Task: estimate the transition-state theory on r2SCAN+rVV10 result for the reaction Se-Se + HCl → Se-Cl + H-Se of one molecule with one Se-Se bond in As₂Se₃ (amorphous) (at one 2.35 Å bond picked for a low transition state and for a low product, with the attacked Se bonded to 1 Se and 1 As, and the leaving Se to 1 Se and 1 As at an angle of 92° to the bond) (remark: not checked against measurements; a learned potential made the glass; the highest of 2 saddles; no tunnelling or back reaction).
Answer: log10 of the prefactor in s⁻¹ (including the zero-point term, 900 °C) 12.1

Q: What does transition-state theory on r2SCAN+rVV10 give for the reaction Si-O + H2S → Si-SH + H-O of one molecule with one Si-O bond in Si₂₂C₂₂O₃₃H₆₆ model of organosilicate glass (SiCOH) with a methyl-to-silicon ratio of 1 (for a single site chosen for its low-energy product, bond length 1.65 Å, the Si under attack bound to 3 O and 1 C and the departing O to 2 Si at 128° to that bond) (remark: not checked against measurements; the glass is a bond-switching model; rough, as the saddle's unstable mode wasn't resolved; no tunnelling or back reaction)?
A: The log10 of the prefactor in s⁻¹ (including the zero-point term, 25 °C) is 11.5, the log10 of the rate constant in s⁻¹ (once the molecule is beside the bond, 400 °C) is -2.8, the log10 of the rate per bond in s⁻¹ (in equilibrium with the gas at 1 bar, 400 °C) is -8.7, the log10 of the prefactor in s⁻¹ (including the zero-point term, 400 °C) is 11.6, the log10 of the rate constant in s⁻¹ (once the molecule is beside the bond, 900 °C) is 3.4 and the log10 of the rate per bond in s⁻¹ (in equilibrium with the gas at 1 bar, 900 °C) is -2.8.

Q: What does transition-state theory on r2SCAN+rVV10 give for the reaction Si-O + NH3 → Si-NH2 + H-O of one molecule with one Si-O bond in TiSi₂O₆ (amorphous) (for cleavage of an individual 1.64 Å Si–O bond chosen for a low-lying transition state, target Si bearing 4 O, departing O shared by 1 Si and 1 Ti, bridging angle 140°) (remark: not checked against measurements; a learned potential made the glass; other bonds change too; includes the molecule's move from another atom, where it may react more easily; rough, as the saddle's unstable mode wasn't resolved; no tunnelling or back reaction)?
A: The log10 of the prefactor in s⁻¹ (including the zero-point term, 25 °C) is 11.9, the log10 of the prefactor in s⁻¹ (including the zero-point term, 400 °C) is 12.0 and the log10 of the prefactor in s⁻¹ (including the zero-point term, 900 °C) is 12.0.

Q: What does transition-state theory on r2SCAN+rVV10 give for the reaction Si-Si + CH3OH → Si-OCH3 + H-Si of one molecule with one Si-Si bond in a-Si:H supercell of composition H₁₂Si₁₀₈ (hydrogen atomic fraction 10%) (single site chosen for low TS energy: bond length 2.47 Å, attacked Si bound to 4 Si, leaving Si bound to 4 Si at 102°, 104° and 135° to the reacting bond) (remark: not checked against measurements; a learned potential made the glass; other bonds change too; the highest of 3 saddles; includes the molecule's move from another atom, where it may react more easily; no tunnelling or back reaction)?
A: The log10 of the prefactor in s⁻¹ (including the zero-point term, 25 °C) is 16.4, the log10 of the rate constant in s⁻¹ (once the molecule is beside the bond, 400 °C) is 7.4, the log10 of the prefactor in s⁻¹ (including the zero-point term, 400 °C) is 14.6, the log10 of the rate constant in s⁻¹ (once the molecule is beside the bond, 900 °C) is 10.0 and the log10 of the prefactor in s⁻¹ (including the zero-point term, 900 °C) is 14.1.

Q: What does transition-state theory on r2SCAN+rVV10 give for the reaction Al-O + NH3 → Al-NH2 + H-O of one molecule with one Al-O bond in amorphous Al3O3N (at one 1.86 Å bond picked as typical, with the attacked Al bonded to 5 O and 1 N, and the leaving O to 3 Al at angles of 129° and 140° to the bond) (remark: not checked against measurements; a learned potential made the glass; other bonds change too; rough, as the saddle's unstable mode wasn't resolved; no tunnelling or back reaction)?
A: The log10 of the prefactor in s⁻¹ (including the zero-point term, 25 °C) is 13.3, the log10 of the prefactor in s⁻¹ (including the zero-point term, 400 °C) is 12.9 and the log10 of the prefactor in s⁻¹ (including the zero-point term, 900 °C) is 12.7.

Q: What does transition-state theory on r2SCAN+rVV10 give for the reaction Mg-O + NH3 → Mg-NH2 + H-O of one molecule with one Mg-O bond in MgSiO₃ (amorphous) (one scissile bond of 1.91 Å picked for a low-energy TS, attacked Mg centre bearing 5 O, departing O bearing 1 Si and 2 Mg at 88° and 170° to the scissile bond) (remark: not checked against measurements; a learned potential made the glass; other bonds change too; includes the molecule's move from another atom, where it may react more easily; the attacked bond doesn't fully break; no tunnelling or back reaction)?
A: The log10 of the prefactor in s⁻¹ (including the zero-point term, 25 °C) is 14.0, the log10 of the prefactor in s⁻¹ (including the zero-point term, 400 °C) is 13.4 and the log10 of the prefactor in s⁻¹ (including the zero-point term, 900 °C) is 13.2.

Task: estimate the transition-state theory on r2SCAN+rVV10 result for the reaction Ge-Se + H2O → Ge-OH + H-Se of one molecule with one Ge-Se bond in amorphous GeSe (at one 2.43 Å bond picked for a low transition state, with the attacked Ge bonded to 2 Se and 2 Ge, and the leaving Se to 2 Ge at an angle of 94° to the bond) (remark: not checked against measurements; a learned potential made the glass; the highest of 2 saddles; no tunnelling or back reaction).
Answer: log10 of the prefactor in s⁻¹ (including the zero-point term, 900 °C) 12.7

Q: What does transition-state theory on r2SCAN+rVV10 give for the reaction Si-O + HCl → Si-Cl + H-O of one molecule with one Si-O bond in borosilicate glass with four B to 15 Si (modelled as Si30B8O72) (at one 1.63 Å bond picked for a low product, with the attacked Si bonded to 4 O, and the leaving O to 1 B and 1 Si at an angle of 137° to the bond) (remark: not checked against measurements; the glass is a bond-switching model; rough, as the saddle's unstable mode wasn't resolved; no tunnelling or back reaction)?
A: The log10 of the prefactor in s⁻¹ (including the zero-point term, 25 °C) is 12.9, the log10 of the rate constant in s⁻¹ (once the molecule is beside the bond, 400 °C) is 8.8, the log10 of the rate per bond in s⁻¹ (in equilibrium with the gas at 1 bar, 400 °C) is -3.4, the log10 of the prefactor in s⁻¹ (including the zero-point term, 400 °C) is 12.5, the log10 of the rate constant in s⁻¹ (once the molecule is beside the bond, 900 °C) is 10.2 and the log10 of the rate per bond in s⁻¹ (in equilibrium with the gas at 1 bar, 900 °C) is 0.3.

Task: estimate the transition-state theory on r2SCAN+rVV10 result for the reaction Si-N + H2S → Si-SH + H-N of one molecule with one Si-N bond in non-crystalline SiOCN with 11 atom % H (represented by Si₄₀O₄₀N₁₈C₁₀H₁₄) (one site selected as typical, initial bond length 1.74 Å, attacked Si linked to 2 O and 2 N, leaving-group N to 3 Si at 107° and 124° to the bond being broken) (remark: not checked against measurements; the glass is a bond-switching model; rough, as the saddle's unstable mode wasn't resolved; no tunnelling or back reaction).
Answer: log10 of the prefactor in s⁻¹ (including the zero-point term, 900 °C) 10.6

Q: What does transition-state theory on r2SCAN+rVV10 give for the reaction Ge-O + HCl → Ge-Cl + H-O of one molecule with one Ge-O bond in GeO₂ (amorphous) (attack at the Ge of one GeO4 unit, 1.74 Å bond taken as typical, leaving O shared by 2 Ge with a bridging angle of 126°) (remark: not checked against measurements; a learned potential made the glass; the highest of 2 saddles; rough, as the saddle's unstable mode wasn't resolved; the attacked bond doesn't fully break; no tunnelling or back reaction)?
A: The log10 of the prefactor in s⁻¹ (including the zero-point term, 25 °C) is 11.1, the log10 of the rate constant in s⁻¹ (once the molecule is beside the bond, 400 °C) is 5.4, the log10 of the rate per bond in s⁻¹ (in equilibrium with the gas at 1 bar, 400 °C) is -0.5, the log10 of the prefactor in s⁻¹ (including the zero-point term, 400 °C) is 11.6, the log10 of the rate constant in s⁻¹ (once the molecule is beside the bond, 900 °C) is 8.2 and the log10 of the rate per bond in s⁻¹ (in equilibrium with the gas at 1 bar, 900 °C) is 1.9.

Task: estimate the transition-state theory on r2SCAN+rVV10 result for the reaction B-N + CH3OH → B-OCH3 + H-N of one molecule with one B-N bond in non-crystalline SiBCN with 8 atom % H (represented by Si₂₈B₂₄N₅₄C₈H₁₀) (scission of a representative 1.44 Å B–N bond, attacked B attached to 2 N and 1 C, leaving-group N to 2 B and 1 Si at 117° and 121° relative to the scissile bond) (remark: not checked against measurements; the glass is a bond-switching model; other bonds change too; the attacked bond doesn't fully break; no tunnelling or back reaction).
Answer: log10 of the prefactor in s⁻¹ (including the zero-point term, 25 °C) 13.6, log10 of the prefactor in s⁻¹ (including the zero-point term, 400 °C) 12.6 and log10 of the prefactor in s⁻¹ (including the zero-point term, 900 °C) 12.3

Q: What does transition-state theory on r2SCAN+rVV10 give for the reaction Si-C + CH3OH → Si-OCH3 + H-C of one molecule with one Si-C bond in silicon oxycarbide (amorphous, 9 at% C, 0 at% H, model formula Si₄₂C₁₀O₆₄) (at a 1.95 Å scissile bond chosen as representative, where the attacked silicon has 2 O and 2 C ligands and the leaving carbon binds 4 Si, its other bonds at 96°, 103° and 127° to this one) (remark: not checked against measurements; the glass is a bond-switching model; no tunnelling or back reaction)?
A: The log10 of the prefactor in s⁻¹ (including the zero-point term, 900 °C) is 11.1.

Task: estimate the transition-state theory on r2SCAN+rVV10 result for the reaction Si-O + NH3 → Si-NH2 + H-O of one molecule with one Si-O bond in Y₂Si₂O₇ (amorphous) (for cleavage of one typical Si–O bond of length 1.64 Å, Si center bound to 4 O, departing O bound to 2 Si and 1 Y, angles at O of 101° and 121° to the bond) (remark: not checked against measurements; a learned potential made the glass; other bonds change too; the highest of 2 saddles; rough, as the saddle's unstable mode wasn't resolved; no tunnelling or back reaction).
Answer: log10 of the prefactor in s⁻¹ (including the zero-point term, 25 °C) 13.3, log10 of the prefactor in s⁻¹ (including the zero-point term, 400 °C) 13.1 and log10 of the prefactor in s⁻¹ (including the zero-point term, 900 °C) 13.1

Q: What does transition-state theory on r2SCAN+rVV10 give for the reaction Si-CH3 + CH3OH → Si-OCH3 + CH4 of one molecule with one Si-CH3 bond in Si₄₀C₄₄H₆₀ model of a-SiC:H at 42 at% H (one representative site: d(Si–C) = 1.86 Å, attacked Si neighbors 4 C, leaving C neighbors 3 H + 1 Si, ∠Si–C–X = 107°, 113°, 114° from this bond) (remark: not checked against measurements; the glass is a bond-switching model; no tunnelling or back reaction)?
A: The log10 of the prefactor in s⁻¹ (including the zero-point term, 900 °C) is 12.9.